Computed values

Within DFT-PBEsol, Y4Hf2TiSnO14 in C2/m is found to have a formation energy of -3.32 eV per atom. Within DFT-PBEsol, the (001) surface plane of vanadium(IV) oxide(R) (film 7.0 angstroms in thickness) is found to have a surface energy of 1.45 J/m². Within DFT-PBEsol, the Vac_Cu⁰ defect in cubic Sr2CuAsO6 in Fm-3m, #225 (40 atoms per supercell) is found to have a mean outward shift of the defect site's first shell of neighbours of 0.097 Å and a largest shift of a host atom of 0.097 Å. rhombohedral NbSTe in R3m, #160 was studied in PBE+D3(BJ), where its formation energy equals -0.80 eV per atom. Within PBE+D3(BJ), Bi2Sb2Se3Te3 in Cm is found to have a volume of 29.8 Å³ per atom. When Ga0.75Al0.25As (alloy, F-43m) is measured, the band gap is 1.81 eV (film, 300 K, direct, reflectivity). The Ge_Al defect (site 1 of 2) in monoclinic ordered Ga0.75Al0.25As in Cm, #8 (site fraction 1/4) was studied in DFT-PBEsol, where its theoretical widest gap near the Fermi level equals 0.344 eV and its theoretical gap between filled and empty levels equals 0.000 eV. Measurements on bulk ZnSe (F-43m) find a band gap of 2.8 eV (0 K). a (110)-oriented zinc blende ZnSe surface in F-43m, #216 (film 4.0 angstroms in thickness) was studied in DFT-PBEsol, where its theoretical band gap equals 2.43 eV. Within DFT-PBE, the Al_Ga⁰ defect (site 1 of 2) in trigonal InGaAlN3 in P3m1, #156 (36-atom simulation cell, with respect to the elemental phases) (remark: doubtful: it includes the strain energy of another functional's geometry) is found to have a formation energy of -1.87 eV. Within DFT-PBE, hexagonal TaNbCP in P-6m2, #187 is found to have an elastic constant C13 of 58.11 GPa, an elastic constant C33 of 502.4 GPa, an elastic constant C44 of 61.66 GPa and a Poisson's ratio (Hill average) of 0.382. Within PET-OMat-S (machine-learned potential), Ga substituting for Al (next to 4 As) in Al2PAs in R3m (1 in 16) is found to have a substitution energy of 0.31 eV. triclinic Au4Ag in P-1, #2 was studied in DFT-PBE, where its density of states within about 0.4 eV of the Fermi level equals 0.270 states/eV per atom. The N_O defect in tetragonal RhO2 (rhodium(IV) oxide) in P42/mnm, #136 (site fraction 1/16) was studied in DFT-PBE, where its density of states within about 0.4 eV of the Fermi level equals 0.555 states/eV per atom. a (100)-oriented orthorhombic ordered W0.5Mo1.5N surface in Imm2, #44 (film 8.4 angstroms in thickness) was studied in RPBE (remark: doubtful: it includes the strain energy of another functional's geometry), where its surface energy equals 1.78 J/m². Within AM05, orthorhombic Ni3Sn in Pmmn, #59 is found to have a density of states within about 0.4 eV of the Fermi level of 0.784 states/eV per atom. As measured, TiO2 (phase not stated) has an ionisation energy of 7.3 eV. Within DFT-PBE, a (100)-oriented titania-II surface (film 9.1 angstroms in thickness) is found to have an ionization energy of 7.75 eV. Measurements on Ag (Fm-3m) find a mean surface energy of 1.14 J/m². Within vdW-DF-C09, the (0001) surface of hcp Ag in P63/mmc (4.7 Å film) is found to have a surface energy of 1.28 J/m². Within DFT-PBEsol, the Mn_Cu defect (next to 2 Ag, 6 Cu and 4 Pt) in orthorhombic PtAgCu2 in Pmm2, #25 (12.5% Mn-doped) is found to have a density of states within about 0.4 eV of the Fermi level of 0.370 states/eV per atom, a spin polarisation near the Fermi level of 7.92 %, a net spin moment of the cell of 4.229 μB and a largest spin moment on one atom of 3.639 μB. a (100)-oriented monoclinic RuNiGe2 surface in P21, #4 (film 9.5 angstroms in thickness) was studied in DFT-PBE, where its density of states at the Fermi level equals 0.599 states/eV per atom. A freestanding sheet of orthorhombic tungsten telluride (3 monolayers) was studied in DFT (LDA), where its density of states within about 0.2 eV of the Fermi level equals 0.213 states/eV per atom. Within DFT-PBEsol, K8SnPbI12 in P2/m is found to have a mean distance from Pb to its 6 nearest neighbours of 3.211 Å and a mean distance from Sn to its 6 nearest neighbours of 3.172 Å. a (11-20)-oriented trigonal ordered HgSe0.5Te0.5 surface in P3m1, #156 (film 6.6 angstroms in thickness) was studied in DFT (LDA), where its surface energy equals 0.24 J/m². a (001)-oriented triclinic CuZn2As2O8 surface in P-1, #2 (film 6.3 angstroms in thickness) was studied in r²SCAN+D3(BJ), where its largest spin moment on one atom equals 0.675 μB. Within PBE+D3(BJ), a (010)-oriented orthorhombic GeSiC surface in Imm2, #44 (film 3.4 angstroms in thickness) is found to have an ionization energy of 3.86 eV. Within DFT (LDA), a (110)-oriented bcc molybdenum surface (film 19.8 angstroms in thickness) is found to have a density of states within about 0.2 eV of the Fermi level of 0.763 states/eV per atom. Within BLYP, the Vac_C⁰ defect (site 1 of 4) in monoclinic ordered Si2.5Ge0.5C2 in Cm, #8 (30 atoms per supercell) is found to have a density of states within about 0.4 eV of the Fermi level of 0.121 states/eV per atom. The P_Ga⁰ defect (site 5 of 5) in monoclinic ordered GaP0.2As0.8 in Cm, #8 (30-atom simulation cell, with respect to the elemental phases) was studied in DFT-PBE (remark: doubtful), where its formation energy equals 2.35 eV. Within r²SCAN+rVV10, a (110)-oriented monoclinic W2Mo surface in C2/m, #12 (film 9.0 angstroms in thickness) (remark: doubtful: it includes the strain energy of another functional's geometry) is found to have a surface energy of 4.19 J/m². tetragonal ordered LuHg0.5Cd0.5 in I4/mmm, #139 was studied in SCAN, where its density of states within about 0.4 eV of the Fermi level equals 0.547 states/eV per atom. The Ta_W defect in trigonal WMo2 in P-3m1, #164 (site fraction 1/9) was studied in DFT-PBE (remark: doubtful: it includes the strain energy of another functional's geometry), where its substitution energy equals -0.47 eV. B2AsN in P-4m2 was studied in DFT-PBEsol, where its density equals 4.847 g/cm³, its mean distance to the nearest neighbour equals 1.773 Å, its mean distance from As to its 4 nearest neighbours equals 1.981 Å and its mean distance from N to its 4 nearest neighbours equals 1.704 Å. Within PET-OMat-S (machine-learned potential), the Vac_Al⁰ defect (site 3 of 3) in orthorhombic TiAl2 in Cmmm, #65 (36-site supercell, μ_Ti at the Ti-rich limit) is found to have a formation energy of 1.48 eV. Within MACE-MPA-0 (machine-learned potential), triclinic SnSSe in P1, #1 is found to have a volume of 31.1 Å³ per atom.